Simulation summary

DFT-r2SCAN gives an O atom (bonded to 3 In and 1 Ga; 2.30 Å from the defect) at interstitial H (charge -1; as H on metal; nearest metals Ga at 1.6 Å, In at 2.7 Å, Ga at 2.7 Å, Ga at 2.9 Å and Zn at 2.9 Å) in amorphous InGaZnO4 of low density (5.24 g/cm³) (remark: not checked against measurements; a learned potential made the glass; usually not the lowest form at this charge; without the cell's charged background, about 0.2 eV higher per unit of positive charge; with the core hole its sign may differ) an initial-state O 1s binding-energy shift (relative to its element's mean in the defect-free film) of 0.19 eV and an initial-state O 1s binding-energy shift (relative to the same atom without the defect) of -0.11 eV.